DFT results

## Ru2SnZr (space group P4/mmm, no. 123), neutral O_i center, 32-atom supercell, referenced to the pure elements
BEEF-vdW results
remark: doubtful: it includes the strain energy of another functional's geometry
formation energy: -0.30 eV